Relaxed structures from a DFT study of Te on S's site in Zn4SeS3 (P-43m)

They can include metastable forms and reference structures, such as a clean host or a free molecule. Learned potentials proposed many of the starting structures, and made any amorphous part.

A periodic cell (S17Se6TeZn24, charge +3, net moment 1 μB), relaxed in DD-RSH-CAM:
48
Lattice="-5.4591 -5.4591 5.4591 -5.4591 5.4591 5.4591 -5.4591 0 -10.9182" pbc="T T T"
Zn -7.233 1.153 -6.661
S -7.979 -2.631 -5.588
Se -5.374 0.102 -5.585
Se -10.972 -0.079 -5.363
S -8.253 2.763 -5.409
Se -11.049 -4.943 -4.926
Zn -8.713 -4.299 -4.322
Zn -6.707 -1.339 -4.094
Zn -9.576 1.385 -4.036
Te -11 -3.136 -3.12
S -8.095 0.052 -2.834
S -5.391 2.663 -2.757
S -10.874 2.812 -2.793
S -2.709 -0.027 -2.679
Zn -12.163 1.429 -1.504
Zn -4.066 -1.404 -1.38
Zn -6.817 1.437 -1.4
Zn -9.454 4.052 -1.438
Zn -9.06 -1.148 -1.184
Se -10.874 -0.067 -0.111
S -8.099 -2.784 0.016
Se -5.516 -0.044 -0.006
S -8.183 2.728 -0.02
Zn -9.44 -4.084 1.417
Zn -12.157 -1.51 1.36
Zn -9.497 1.381 1.364
Zn -4.243 1.389 1.42
Zn -6.884 4.079 1.384
Zn -6.858 -1.399 1.461
Zn -1.536 -1.388 1.537
S -8.198 0.01 2.74
S -10.863 2.738 2.679
S -5.542 -2.776 2.791
S -13.4 -0.119 2.767
S -2.973 -0.059 2.771
S -5.551 2.751 2.806
Zn -3.924 3.884 3.884
Zn -9.605 -1.341 3.991
Zn -7.026 -3.967 4.077
Zn -4.189 -1.511 4.123
Zn -12.189 1.427 4.062
Zn -6.918 1.376 4.12
S -8.414 -2.734 5.453
Se -10.895 0.006 5.499
S -8.182 2.766 5.51
Zn -7.312 -1.176 6.659
Zn -9.591 1.479 6.861
S -8.282 0.101 8.28

A periodic cell (S17Se6TeZn24, charge +2, net moment 2 μB), relaxed in DD-RSH-CAM:
48
Lattice="-5.4591 -5.4591 5.4591 -5.4591 5.4591 5.4591 -5.4591 0 -10.9182" pbc="T T T"
Zn -7.215 1.217 -6.673
Se -5.412 0.087 -5.556
S -8.075 -2.692 -5.519
Se -10.959 -5.369 -5.372
Se -10.924 -0.071 -5.386
S -8.301 2.766 -5.412
Zn -9.159 -4.238 -4.247
Zn -6.772 -1.375 -4.089
Zn -9.567 1.398 -4.002
S -8.081 0.06 -2.792
Te -10.919 -2.724 -2.74
S -2.729 -0.023 -2.736
S -10.918 2.761 -2.736
Zn -12.265 1.399 -1.465
Zn -4.044 -1.417 -1.404
Zn -6.8 1.446 -1.387
Zn -9.489 4.052 -1.431
Zn -9.126 -1.203 -1.216
Se -10.909 -0.072 -0.078
S -8.083 -2.77 0.038
Se -5.466 -0.029 -0.026
S -8.196 2.724 -0.024
Zn -9.473 -4.058 1.411
Zn -12.267 -1.476 1.383
Zn -6.819 -1.379 1.44
Zn -1.427 -1.404 1.421
Zn -9.489 1.389 1.38
Zn -4.14 1.395 1.397
Zn -6.869 4.041 1.397
S -10.881 -2.749 2.698
S -13.53 -0.057 2.737
S -2.842 -0.051 2.713
S -8.19 -0.007 2.724
S -10.89 2.725 2.684
S -5.493 -2.75 2.752
S -5.483 2.721 2.77
Zn -6.902 -4.059 4.039
Zn -9.558 -1.379 4.013
Zn -4.109 -1.473 4.067
Zn -12.236 1.395 4.05
Zn -6.887 1.384 4.072
Zn -4.143 4.088 4.077
S -8.29 -2.771 5.413
Se -10.914 -0.027 5.473
S -8.177 2.722 5.475
Zn -7.252 -1.202 6.67
Zn -9.577 1.446 6.835
S -8.292 0.067 8.242

A periodic cell (S17Se6TeZn24), relaxed in DD-RSH-CAM:
48
Lattice="-5.4591 -5.4591 5.4591 -5.4591 5.4591 5.4591 -5.4591 0 -10.9182" pbc="T T T"
Zn -6.991 1.252 -6.738
S -8.141 -2.733 -5.492
Se -5.451 -0.05 -5.421
S -8.228 2.724 -5.434
Zn -9.384 -4.206 -4.193
Zn -6.858 -1.426 -4.026
Zn -9.543 1.395 -4.04
Te -10.914 -2.731 -2.734
S -5.463 -2.733 -2.694
S -8.144 0.048 -2.733
S -2.727 -0.016 -2.732
S -10.916 2.738 -2.733
Zn -6.863 -4.07 -1.392
Zn -4.062 -1.389 -1.39
Zn -12.295 1.393 -1.432
Zn -6.825 1.431 -1.395
Zn -9.517 4.057 -1.403
Zn -9.379 -1.269 -1.267
S -8.144 -2.736 0.048
Se -10.921 0.046 0.035
Se -5.463 0.001 0.002
S -8.184 2.732 -0.004
Zn -9.508 -4.077 1.393
Zn -12.289 -1.434 1.376
Zn -6.842 -1.38 1.43
Zn -9.52 1.436 1.419
Zn -4.052 1.391 1.386
Zn -6.857 4.071 1.381
S -10.896 -2.739 2.704
S -5.48 -2.736 2.744
S -13.597 -0.054 2.731
S -2.779 -0.059 2.718
S -8.187 0.024 2.727
S -5.454 2.731 2.683
Zn -9.536 -1.381 4.02
Zn -6.854 1.438 4.032
Zn -4.056 4.029 4.019
Zn -6.866 -4.074 4.058
Zn -4.086 -1.438 4.077
S -8.234 -2.734 5.402
Se -5.455 0.042 5.414
Se -5.466 5.407 5.409
Se -10.909 0 5.452
S -8.191 2.735 5.452
Zn -6.995 -1.272 6.718
Zn -9.549 1.434 6.846
Zn -6.857 4.056 6.854
S -8.233 0.043 8.179

A periodic cell (S17Se6TeZn24, charge +1, net moment 1 μB), relaxed in DD-RSH-CAM with forces of up to 0.14 eV/Å left:
48
Lattice="-5.4591 -5.4591 5.4591 -5.4591 5.4591 5.4591 -5.4591 0 -10.9182" pbc="T T T"
Zn -7.144 1.246 -6.718
S -8.109 -2.719 -5.506
Se -5.412 0.056 -5.523
Se -10.896 -0.054 -5.403
S -8.262 2.755 -5.424
Zn -9.326 -4.229 -4.242
Zn -6.822 -1.382 -4.076
Zn -9.533 1.401 -4.001
Te -10.863 -2.715 -2.724
S -5.447 -2.693 -2.737
S -8.113 0.043 -2.75
S -2.736 -0.024 -2.746
S -10.914 2.748 -2.735
Zn -6.822 -4.05 -1.416
Zn -4.045 -1.398 -1.39
Zn -12.263 1.39 -1.43
Zn -6.823 1.438 -1.387
Zn -9.484 4.053 -1.431
Zn -9.311 -1.234 -1.231
S -8.117 -2.742 0.031
Se -10.904 0.035 0.034
Se -5.476 -0.022 -0.017
S -8.186 2.742 -0.006
Zn -9.479 -4.048 1.403
Zn -12.271 -1.432 1.38
Zn -6.839 -1.382 1.433
Zn -9.502 1.437 1.419
Zn -4.109 1.382 1.376
Zn -6.853 4.055 1.393
S -10.899 -2.746 2.701
S -5.483 -2.737 2.749
S -2.809 -0.053 2.696
S -13.575 -0.037 2.724
S -8.182 0.013 2.733
S -5.477 2.69 2.726
Zn -6.878 -4.082 4.036
Zn -9.552 -1.379 4.007
Zn -4.11 4.037 4.029
Zn -4.077 -1.465 4.065
Zn -6.87 1.388 4.079
S -8.266 -2.769 5.392
Se -5.487 5.429 5.421
Se -10.914 -0.007 5.453
S -8.183 2.721 5.47
Zn -7.172 -1.254 6.694
Zn -9.564 1.436 6.846
Zn -6.858 4.05 6.855
S -8.257 0.05 8.224

A periodic cell (S17Se6TeZn24, charge +4), relaxed in DD-RSH-CAM with forces of up to 0.10 eV/Å left:
48
Lattice="-5.4591 -5.4591 5.4591 -5.4591 5.4591 5.4591 -5.4591 0 -10.9182" pbc="T T T"
Zn -7.025 -1.41 -9.349
Zn -7.679 1.09 -6.536
Se -5.319 0.441 -6.079
S -8.016 -2.624 -5.58
Se -11.008 -0.098 -5.293
S -8.363 2.843 -5.326
Se -11.066 -4.918 -4.723
Zn -6.846 -1.493 -3.982
Zn -9.666 1.403 -3.987
S -8.022 0.125 -2.913
S -2.717 -0.007 -2.727
S -10.911 2.832 -2.728
Te -10.918 -3.405 -2.642
S -13.793 0.148 -2.556
Zn -9.314 4.028 -1.569
Zn -12.153 1.409 -1.453
Zn -4.034 -1.38 -1.388
Zn -6.752 1.484 -1.424
Zn -8.955 -1.122 -1.266
Se -10.806 -0.112 -0.173
S -7.979 -2.757 -0.074
S -8.146 2.761 -0.057
Se -5.525 -0.045 -0.045
Zn -14.177 1.068 1.066
Zn -9.312 -3.999 1.332
Zn -12.069 -1.538 1.303
Zn -9.434 1.35 1.288
Zn -4.317 1.393 1.426
Zn -6.857 4.098 1.373
Zn -6.823 -1.39 1.471
S -10.773 -2.819 2.646
S -10.769 2.766 2.599
S -13.272 -0.119 2.71
S -8.184 0.007 2.721
S -5.592 -2.831 2.819
S -3.105 -0.128 2.754
S -5.598 2.745 2.827
Zn -4.003 3.907 3.9
Zn -9.552 -1.373 3.984
Zn -12.056 1.425 4.008
Zn -7.073 -3.978 4.131
Zn -4.295 -1.553 4.164
Zn -6.931 1.349 4.155
S -8.405 -2.743 5.535
Se -10.847 -0.015 5.482
S -8.191 2.772 5.516
Zn -7.413 -1.089 6.695
Zn -9.607 1.497 6.869

A periodic cell (S17Se6TeZn24, charge +2), relaxed in DD-RSH-CAM with forces of up to 0.15 eV/Å left:
48
Lattice="-5.4591 -5.4591 5.4591 -5.4591 5.4591 5.4591 -5.4591 0 -10.9182" pbc="T T T"
Zn -6.971 -1.372 -9.392
Zn -7.077 1.157 -6.701
S -8.012 -2.655 -5.579
Se -5.394 0.005 -5.459
S -8.22 2.74 -5.437
Se -11.075 -4.964 -4.96
Zn -8.802 -4.252 -4.243
Zn -6.742 -1.392 -4.05
Zn -9.57 1.389 -4.068
Te -11.04 -3.098 -3.109
S -8.132 0.032 -2.816
S -5.412 2.677 -2.75
S -10.873 2.8 -2.79
S -2.704 -0.027 -2.672
Zn -12.192 1.426 -1.506
Zn -4.073 -1.397 -1.376
Zn -6.833 1.428 -1.406
Zn -9.494 4.05 -1.397
Zn -9.128 -1.173 -1.186
Se -10.91 -0.057 -0.091
S -8.131 -2.786 0.027
Se -5.514 -0.03 -0.004
S -8.182 2.722 -0.01
Zn -9.466 -4.098 1.435
Zn -12.199 -1.505 1.365
Zn -9.516 1.388 1.363
Zn -4.192 1.395 1.412
Zn -6.884 4.09 1.377
Zn -6.852 -1.404 1.455
S -8.199 0.022 2.716
S -10.879 2.706 2.723
S -5.521 -2.779 2.776
S -13.442 -0.134 2.788
S -2.944 -0.057 2.783
S -5.523 2.785 2.772
Zn -9.601 -1.328 3.984
Zn -6.998 -3.971 4.088
Zn -4.194 -1.479 4.127
Zn -12.225 1.404 4.084
Zn -6.912 1.427 4.072
S -8.402 -2.705 5.42
Se -10.897 0.011 5.498
Se -5.515 0.028 5.457
S -8.175 2.783 5.496
Zn -7.137 -1.241 6.654
Zn -9.559 1.467 6.853
S -8.234 0.078 8.226
Zn -9.343 -1.568 9.333
